DFT results

bare W(110), surface W atom (bonded to 10 W, and to N of the adsorbate; 0.1 Å above the adsorbate-free surface's top heavy atom; one of 2 alike) beside intact adsorbed NH2, coverage 0.88 per nm² by RPBE ΔSCF on r2SCAN+rVV10 geometries (remark: its lab check passed, but had no case like this; at best metastable, as a reacted form is lower) => core-level W 4f7/2 binding energy (from the Fermi level, calibrated to one measured line) 31.29 eV, core-level W 4f7/2 binding-energy shift (relative to the substrate's own line) -0.10 eV